Simulation summary

HfLa₂SrO₆ (R3, No. 146); DFT (PBEsol); electron effective mass m* 0.57 m_e
AlGa₂AsSe₃ (Cm, No. 8); MS2; electron effective mass m* 0.13 m_e
SnCuYS₃ (Ama2, No. 40); BEEF-vdW (remark: doubtful); electron effective mass m* 1.01 m_e
CaMgSe2 (R-3m); vdW-DF-C09; electron effective mass m* 0.43 m_e